When CpH adsorbed on Si-terminated tetragonal MoSi2(112) is calculated with detailed balance with unit sticking on optB88-vdW//rev-vdW-DF2 (remark: the same calculation in rev-vdW-DF2 missed its lab check on binding energies), the log10 of the desorption rate constant in s⁻¹ (200 °C) is -0.6, the log10 of the desorption rate constant in s⁻¹ (300 °C) is 2.7 and the log10 of the desorption rate constant in s⁻¹ (400 °C) is 5.0.